Crystal	Case	Functional	Result
aqueous [In(C2H3O3)(H2O)4]²⁺	octahedral, singlet, ligand bound by 1 alcohol OH and 1 carboxyl O, protonated at coordinated alcohol O; ligand, in any protonation state: glycolate	ωB97M-V/SMD//B3LYP-D4 with no outer waters	In–O(carboxyl) Wiberg bond index 0.42; Wiberg bond order from In to the ligand's alcohol OH 0.29; WBI_min(In–OH2) 0.31; highest WBI among the In–H2O bonds 0.33
aqueous [In(C4H5O6)(H2O)5]²⁺	octahedral, singlet, ligand bound by 1 carboxyl O, protonated at alcohol O ×2 and carboxyl O; ligand, in any protonation state: L-tartrate	ωB97M-V/SMD//B3LYP-D4 with no outer waters	In–O(carboxyl) Wiberg bond index 0.39; WBI_min(In–OH2) 0.31; highest WBI among the In–H2O bonds 0.33